vapor-phase conversion of WOF₄ and SiH₂I₂ into WOF₃I and SiH₂FI by exchange of ligands
functional: PBE0-D3(BJ)//ωB97X-D3(BJ)
remark: not checked against measurements
ΔH‡(298 K) relative to separated reactants on the singlet surface: 51.0 kJ/mol

Al(CH₃CH(CH₃)O)(CH₃)₂ + CH₃OH → Al(CH₃O)(CH₃)₂ + CH₃CH(CH₃)OH (gas phase)
functional: PW6B95-D3(BJ)//ωB97X-D3(BJ)
remark: the same calculation in ωB97M-V missed its lab check on activation energies; the saddle lies below the separated products
ΔH‡(298 K) relative to separated reactants on the singlet surface: -61.0 kJ/mol

protolytic elimination of HBr from TiBr₂Cl₂ + HCl to form TiBrCl₃ in the gas phase
functional: ωB97M-V//ωB97X-D3(BJ)
remark: this method missed its lab check on activation energies
ΔH‡(298 K) relative to separated reactants on the singlet surface: 59.2 kJ/mol

protolytic elimination of H₂ from SiHI₂OH + H₂O to form SiI₂(OH)₂ in the gas phase
functional: CCSD(T)//ωB97X-D3(BJ)
remark: the same calculation in ωB97M-V missed its lab check on activation energies; its basis overbinds saddles with such heavy atoms, so the barrier is probably too low
ΔH‡(298 K) relative to separated reactants on the singlet surface: 135.8 kJ/mol

the gas-phase reaction HfCl4 + Si(OH)3(Si(OH)3) → Hf(Si(OH)3)Cl3 + SiCl(OH)3, second reactant: a molecular model of an oxygen vacancy, which is an Si-Si bond; surface modeled: silica
functional: PBE0-D3(BJ)//ωB97X-D3(BJ)
remark: not checked against measurements; the saddle lies below the separated products; another of the model's groups binds in the highest saddle, which may lie too low; a lower saddle may exist
ΔH‡(298 K) relative to separated reactants on the singlet surface: 55.7 kJ/mol

gas-phase ligand exchange Hf(N(CH3)2)3Cp + Si2H6 → HfH(N(CH3)2)2Cp + CH3N(CH3)SiH2SiH3
functional: PBE0-D3(BJ)//ωB97X-D3(BJ)
remark: not checked against measurements; the saddle lies below the separated products
ΔH‡(298 K) relative to separated reactants on the singlet surface: 24.8 kJ/mol

gas-phase reaction Hf(CH3)2Cp2 + HOSiH2OSiH2OH → Hf(OSiH2OSiH2OH)(CH3)Cp2 + CH4, path: direct proton transfer from the second OH; second reactant: a molecular model of a pair of neighbouring silanols; surface modeled: silica
functional: PW6B95-D3(BJ)//ωB97X-D3(BJ)
remark: not checked against measurements
ΔH‡(298 K) relative to separated reactants on the singlet surface: -0.7 kJ/mol

protolytic elimination of HCl from Ti(CH₃O)Cl₃ + CH₃OH to form Ti(CH₃O)₂Cl₂ in the gas phase
functional: PBE0-D3(BJ)//ωB97X-D3(BJ)
remark: the same calculation in ωB97M-V missed its lab check on activation energies
ΔH‡(298 K) relative to separated reactants on the singlet surface: 12.9 kJ/mol

gas-phase reaction MoO2(acac)2 + SiH(NH2)3 → MoH(O)2(acac) + Si(NH2)3(OC(CH3)(CHC(O)(CH3))), second reactant: a molecular model of a hydride on nitride; surface modeled: silicon nitride; acac: acetylacetonate
functional: r2SCAN-D4//ωB97X-D3(BJ) (ωB97X-V for some structures)
remark: not checked against measurements; part of the path wasn't followed, so the barrier may be higher
ΔH‡(298 K) relative to separated reactants on the singlet surface: 110.9 kJ/mol

gas-phase reaction CH2CCHCHCHCCH → CHCCHCCHCCH + H2
functional: ωB97M-V//PBE0-D3(BJ)
remark: this method missed its lab check on main-group barriers
enthalpy of activation at 298 K for a single step: 367.8 kJ/mol

the gas-phase ligand exchange SiF2(CH3)2 + Al(CH3)3 → SiF(CH3)3 + Al(CH3)2F
functional: r2SCAN-D4//ωB97X-D3(BJ)
remark: not checked against measurements
ΔH‡(298 K) relative to separated reactants on the singlet surface: 48.1 kJ/mol

gas-phase abstraction Pt(acac)2 + O → Pt(CH₃C(O)CHC(CH₂)O)(acac) + OH, acac: acetylacetonate
functional: PW6B95-D3(BJ)//ωB97X-D3(BJ)
remark: the same calculation in ωB97M-V missed its lab check on activation energies
enthalpy of activation at 298 K (triplet pathway, from separated reactants): 5.8 kJ/mol

vapor-phase conversion of NbHF₄ and SiH₄ into NbH₂F₃ and SiH₃F by exchange of ligands
functional: ωB97M-V//ωB97X-D3(BJ)
remark: not checked against measurements
ΔH‡(298 K) relative to separated reactants on the singlet surface: 72.4 kJ/mol

protolytic elimination of HI from MoI₄ + CH₃OH to form Mo(CH₃O)I₃ in the gas phase
functional: PW6B95-D3(BJ)//ωB97X-D3(BJ)
remark: the same calculation in ωB97M-V missed its lab check on activation energies
enthalpy of activation at 298 K (triplet pathway, from separated reactants): 31.8 kJ/mol

the gas-phase oxidative addition RhH(PF3)3 + H2O → RhH2(OH)(PF3)3
functional: PBE0-D3(BJ)//ωB97X-D3(BJ)
remark: the same calculation in ωB97M-V missed its lab check on activation energies
ΔH‡(298 K) relative to separated reactants on the singlet surface: 130.6 kJ/mol

protolytic elimination of CH₄ from Ta(CH₃)Cl₂I₂ + HI to form TaCl₂I₃ in the gas phase
functional: ωB97M-V//ωB97X-D3(BJ)
remark: this method missed its lab check on activation energies
ΔH‡(298 K) relative to separated reactants on the singlet surface: 38.5 kJ/mol